{"compound": "wurtzite gallium arsenide", "method": "r2SCAN", "root-mean-square displacement of Ga along one axis at 298 K [angstrom]": 0.091, "root-mean-square displacement of As along one axis at 298 K [angstrom]": 0.083}